Simulation summary

Dion–Jacobson layered perovskite CsBa₂Ta₃O₁₀ by PBE -> ρ_calc 7.18 g/cm^3, decomposition energy ΔE_d (compound minus competing phases) -8 meV atom⁻¹, cohesive energy (E_coh) 6.66 eV atom⁻¹